melt-quenched amorphous InGaZnO₄ (quench rate 270 K/ps), O atom (bonded to 1 In, 1 Ga and 2 Zn at 1.95 to 2.37 Å), defect-free, quenched sample 4 by LAK on r2SCAN geometries (remark: such values missed their lab check; a learned potential made the glass) → quadrupole coupling C_Q of ¹⁷O -2.59 MHz